CaHf(H2PO2)6 in R-3
functional: r2SCAN
density: 2.53 g/cm³
E_coh per atom: 4.37 eV per atom

CuSi4P3 in R3m
functional: r2SCAN
density: 3.05 g/cm³
energy above the lowest-energy combination of other phases: 79 meV per atom
E_coh per atom: 4.22 eV per atom
density of states at the Fermi level: 0.02 per eV per atom

Cr2Se2ICl in Pmm2
functional: r²SCAN+rVV10
density: 4.83 g/cm³
energy above the lowest-energy combination of other phases: 23 meV per atom
E_coh per atom: 3.55 eV per atom

Rb2LiAlH6 in R-3m
functional: r²SCAN+rVV10
density: 2.66 g/cm³
energy above the lowest-energy combination of other phases: -22 meV per atom
E_coh per atom: 2.48 eV per atom

BaZnH4 in F-43m
functional: r2SCAN
density: 3.90 g/cm³
energy above the lowest-energy combination of other phases: 82 meV per atom
E_coh per atom: 2.51 eV per atom

AlSnTe in R-3m
functional: r²SCAN+rVV10
density: 4.65 g/cm³
energy above the lowest-energy combination of other phases: 45 meV per atom
E_coh per atom: 3.49 eV per atom

potassium stannate (K2SnO3) in Cmc21
functional: r2SCAN
density: 3.87 g/cm³
energy above the lowest-energy combination of other phases: -20 meV per atom
E_coh per atom: 4.03 eV per atom
expt.: K2SnO3 (Pnma): density 3.83 g/cm³ (X-ray density, X-ray diffraction)

CaCu3Zn2 in Cmmm
functional: r2SCAN
density: 6.40 g/cm³
energy above the lowest-energy combination of other phases: -1 meV per atom
E_coh per atom: 2.99 eV per atom
density of states at the Fermi level: 0.43 per eV per atom

KVO3·H2O in P1
functional: r²SCAN+rVV10
density: 2.67 g/cm³
energy above the lowest-energy combination of other phases: 73 meV per atom
E_coh per atom: 4.67 eV per atom

Li4SnSb3 in P4/mmm
functional: PBE
density: 4.91 g/cm³
energy above the lowest-energy combination of other phases: 39 meV per atom
E_coh per atom: 2.61 eV per atom
density of states at the Fermi level: 0.28 per eV per atom

CoScO3 in R3c
functional: r²SCAN+rVV10
density: 5.21 g/cm³
energy above the lowest-energy combination of other phases: 86 meV per atom
E_coh per atom: 6.11 eV per atom

rock-salt SnSe in Fm-3m
functional: HSE06+D3
density: 6.38 g/cm³
expt.: SnSe (orthorhombic, Pnma): density 6.18 g/cm³

SrClF in P-62m
functional: r2SCAN
density: 4.04 g/cm³
energy above the lowest-energy combination of other phases: 123 meV per atom
E_coh per atom: 4.81 eV per atom

Li5Sc6Zn2Al5 in P4/mmm
functional: PBEsol
density: 2.87 g/cm³
density of states at the Fermi level: 0.42 per eV per atom

monoclinic Na3YCl6 in P21/c
functional: r2SCAN
density: 2.46 g/cm³
energy above the lowest-energy combination of other phases: 8 meV per atom
E_coh per atom: 3.83 eV per atom

LiBe2F5 in P21
functional: r2SCAN
density: 2.31 g/cm³
energy above the lowest-energy combination of other phases: 13 meV per atom
E_coh per atom: 5.11 eV per atom

LuSI in Pmmn
functional: r²SCAN+D4
density: 5.62 g/cm³
energy above the lowest-energy combination of other phases: -21 meV per atom
expt.: LuSI (hexagonal): density 5.7 g/cm³ (X-ray density)

Hf2SeBr5 in Cm
functional: rev-vdW-DF2
density: 6.00 g/cm³
energy above the lowest-energy combination of other phases: 67 meV per atom
density of states at the Fermi level: 0.21 per eV per atom

Ti3In5 in Cmmm
functional: r2SCAN
density: 7.47 g/cm³
energy above the lowest-energy combination of other phases: 82 meV per atom
E_coh per atom: 3.43 eV per atom
density of states at the Fermi level: 0.56 per eV per atom

BaNb2O6 in P4
functional: r2SCAN
density: 5.47 g/cm³
energy above the lowest-energy combination of other phases: 21 meV per atom
E_coh per atom: 6.65 eV per atom
expt.: BaNb2O6 (orthorhombic): density 5.44 g/cm³ (298 K)

KBi in Pmma
functional: vdW-DF-cx
density: 6.05 g/cm³
energy above the lowest-energy combination of other phases: 11 meV per atom
density of states at the Fermi level: 0.29 per eV per atom

MgAu2Sn in P4/mmm
functional: r2SCAN
density: 11.45 g/cm³
E_coh per atom: 3.25 eV per atom
density of states at the Fermi level: 0.314 per eV per atom

MoTeSe in P-6m2
functional: vdW-DF-cx
density: 7.53 g/cm³
energy above the lowest-energy combination of other phases: 27 meV per atom

PtRuO4 in Cmmm
functional: r2SCAN
density: 9.30 g/cm³
energy above the lowest-energy combination of other phases: 7 meV per atom
E_coh per atom: 4.81 eV per atom
density of states at the Fermi level: 0.06 per eV per atom